First-principles data

With r2SCAN + SOC, we obtain for p-type carriers in scandium oxysulfide [P63/mmc] a maximum power factor per unit relaxation time (PF/τ) at 300 K of 13 ×10¹⁰ W/(m K² s), a maximum power factor per unit relaxation time (PF/τ) at 600 K of 32 ×10¹⁰ W/(m K² s) and a maximum power factor per unit relaxation time (PF/τ) at 900 K of 49 ×10¹⁰ W/(m K² s).

With r2SCAN+rVV10, we obtain for BaAsSe3 [P21/c] (at 300 K) a phonon thermal conductivity of 0.91 W/mK, a κL (isotopically pure) of 0.91 W/mK, a lattice thermal conductivity including grain-boundary scattering (100 nm grains) of 0.69 W/mK, a thermal diffusivity due to phonons of 0.69 mm²/s, a CV per unit volume of 1.32 MJ/(m³ K) and a heat-capacity-weighted anharmonic linewidth (% of frequency) of 2.3.

With r²SCAN, we obtain for tantala [C2/m] (at 300 K) a 50% thermal conductivity accumulation frequency of 93 cm-1 and a 90% thermal conductivity accumulation frequency of 290 cm-1.

With r2SCAN+U+rVV10, we obtain for Cs3Mo2Cl9 [P63/mmc] a high-frequency edge of the phonon DOS of 341 cm-1, a first moment of the normalized phonon density of states of 148 cm-1, a Debye temperature θD from the average phonon frequency of 284 K, a max. phononic bandgap width of 35 cm-1, a phonon zero-point energy EZP of 27.5 meV per atom and a specific heat cv at 298 K of 0.363 kJ/(kg K).

With r²SCAN, we obtain for LiB6C [Amm2] (at 300 K) a median mean free path of heat-carrying phonons of 310 nm, a median heat-carrier speed of 9.2 km/s and a median heat-carrier lifetime of 26 ps.

With r²SCAN, we obtain for scandium rhodium silicide (ScRhSi) [Pnma] a dω/dP of the highest-frequency phonon of 4.0 cm-1/GPa, a Gruneisen parameter of the highest phonon mode of 1.63, a smallest Gruneisen parameter of phonon modes at 50 cm-1 and above of 1.1 and a K of 158 GPa.

Calculations on lithium nickel oxide (Li2NiO2) [Immm] (at 300 K) with r2SCAN+U yield an a-axis lattice thermal conductivity of 66 W/mK, a LTC along the b-axis of 17 W/mK and a lattice part of the thermal conductivity along c of 23 W/mK.

Calculations on calcium tin telluride (Ca5SnTe6) [C2/m] with r2SCAN+rVV10 (remark: without LO-TO splitting) yield a highest optical phonon frequency at Γ of 211 cm-1.

Calculations on CsCl-type LaTl with PBEsol + SOC yield a temperature coefficient of resistivity at 300 K of 0.34 % per K, a resistivity ρ at T = 77 K of 16 μΩ-cm, an electrical resistivity ρ at 300 K of a 8 nm wire oriented along the most favourable of the three axes of 100 μΩ-cm, a current-weighted average electron MFP ⟨ℓ⟩ at 300 K of 6.1 nm, a τ_Drude (300 K) of 6.8 fs and an electronic thermal conductivity κe at 300 K estimated using the Wiedemann-Franz law of 11 W/mK.

Calculations on ErSeI [Pmmn] with r2SCAN+rVV10 yield a phonon free energy Fph(50 K) of 19 meV per atom, a phonon free energy Fph(100 K) of 11 meV per atom, a phonon free energy Fph(200 K) of -19 meV per atom, a phonon free energy Fph(298 K) of -60 meV per atom, a phonon free energy Fph(600 K) of -230 meV per atom and a phonon free energy Fph(1000 K) of -517 meV per atom.

Calculations on tantalum molybdenum oxide (TaMo2O8) [Cm] with r2SCAN+U and HSE06 (remark: signs depend on the cell's orientation) yield a piezoelectric modulus e11 of -0.55 C/m², a piezoelectric modulus e12 of 0.60 C/m², a piezoelectric modulus e13 of -0.21 C/m², a piezoelectric modulus e15 of -0.50 C/m², a piezoelectric modulus e24 of -0.24 C/m² and a piezoelectric modulus e26 of 0.08 C/m².

Calculations on cadmium beryllium selenide (Cd4BeSe5) [I-4] with r2SCAN + SOC yield an intrinsic carrier density at 900 K of 4.4e+15 per cm³.